First-principles data

Compound  Symmetry  Theory  Remark  net magnetic moment μ [μB per atom]
Rh3LuB2  P6/mmm  PBE  -  0.0
PdSrN  P4_2/mmc  PBE  -  0.0
lead bismuth oxyiodide  Cmcm  HSE06  -  0.0
Co4BeGaSi2  R-3m  r²SCAN  the magnetic order is undecided  0.2
Hf2BiP  P63/mmc  r²SCAN  -  0.0
Cu6Ca2As5  I4/mmm  r²SCAN  -  0.0
WOSeCl6  C2  r2SCAN+rVV10  -  0.0
Th2FeSi3  P6/mmm  r2SCAN+rVV10  -  0.0
LuNa3F6  P-1  r²SCAN  -  0.0
SnCuYb  P6_3mc  r²SCAN  -  0.0
Na5AgTe3  Imm2  PBEsol  -  0.0
PdPtAs4  P21/c  r2SCAN+rVV10  -  0.0
OsLaSi  P2_13  r²SCAN  -  0.0
La2YbTh2  R-3m  r²SCAN  -  0.0
3R-RhCuO2  -  HSE06  -  0.0
RuMgB2  Pnma  r²SCAN  -  0.0
MnZrNaH6  F-43m  r²SCAN  -  0.0
Au4ThCs  R-3m  r²SCAN  -  0.0
LiH2SI  Pmma  r2SCAN+D4  -  0.0
LuTlRb2F6  Fm-3m  r²SCAN  -  0.0
Be4B2C  P-3m1  r²SCAN  -  0.0
Th3Cs4O8  R-3m  r²SCAN  -  0.0
sodium azide  C2/m  PBEsol  -  0.0
Sc2O3HF  Pm  r²SCAN  -  0.0